DFT results

According to r2SCAN, N on Si's site with added H near the interface of SiO2 on Si0.75Ge0.25(001) strained to Si (8.1 Å into the Si0.75Ge0.25 from interface 1) (remark: one site in one model; the passivant doesn't stay bonded at the defect; not checked against measurements) has an E_b (>0 bound) vs. interstitial H at 8.3 Å in Si₀.₇₅Ge₀.₂₅, E_F = E_VBM(Si₀.₇₅Ge₀.₂₅) of 1.71 eV, an energy to release H into an interstitial site 8.3 Å into Si₀.₇₅Ge₀.₂₅, Fermi level mid-gap in Si₀.₇₅Ge₀.₂₅ of 1.92 eV and a binding energy of H (positive for bound) referenced to the H interstitial 8.3 Å deep in Si₀.₇₅Ge₀.₂₅, E_F at the conduction-band minimum of Si₀.₇₅Ge₀.₂₅ of 1.36 eV.